DFT results

Task: estimate the HSEsol result for the (110) Mg2ScZn surface (P4mm) (8.9 Å film).
Answer: theoretical E_g 0.00 eV

Task: estimate the HSE06 hybrid DFT result for the (100) Ta2CoSi2 surface (C2/m) (8.4 Å film).
Answer: average DOS within approximately ±0.2 eV of the Fermi level 0.342 states/eV per atom

Task: estimate the r2SCAN+SOC result for Y2TeSe (P4mm).
Answer: average DOS within approximately ±0.4 eV of the Fermi level 0.485 states/eV per atom

Q: What does SevenNet-l3i5 (machine-learned potential) give for Zr3TaN (Pm-3m)?
A: The atomic volume is 18.9 Å^3/atom.